First-principles data

InAg2Sb [Pmm2, No. 25] was studied in LDA (remark: doubtful: the cell and its end members may not have kept one structure), where its energy of mixing from Ag3Sb and In3Sb in the Pmm2 structure equals 36.32 meV/atom.